Simulation summary

amorphous SiO2 surface bearing 4.1 OH groups per nm², reaction [C2H3O2]* + HfCp(NMe2)3 → NMe2* + [C2H3O2]Hf(C5H5)(NMe2)2 (HfCp(NMe2)3 = (cyclopentadienyl)tris(dimethylamido)hafnium) at a full inhibitor layer of acetic acid (bound by AcOH + OH* → C2H3O2* + H2O; 3.4 per nm²), cell footprint 1.45 nm², gas pressure set to 10 Pa by transition-state theory on ωB97M-V//r2SCAN+rVV10 (remark: not checked against measurements; an unconfirmed saddle; one patch of a glass that a learned potential made; the slab has a lower form; with estimated vibrations) => log10 of the rate constant of the reaction from the adsorbed state in s⁻¹ (250 °C) 2.2
β-Si3N4(0001) with 6.0 OH and 6.0 NH per nm², reaction O-[C3H9Si]* + Ru(EtCp)2 → O-Ru(EtCp)* + [C3H9Si]EtCp (Ru(EtCp)2 = bis(ethylcyclopentadienyl)ruthenium) at a full inhibitor layer of (dimethylamino)trimethylsilane (bound by SiMe3(NMe2) + H* → SiC3H9* + C2H7N; 2.0 per nm²), 1.50 nm² cell, gas at 10 Pa by transition-state theory on optB88-vdW//r2SCAN+rVV10 (remark: not checked against measurements; from a constrained structure, not a true saddle; the slab has a lower form; with estimated vibrations) => log10 of the rate constant of the reaction from the adsorbed state in s⁻¹ (250 °C) -37.0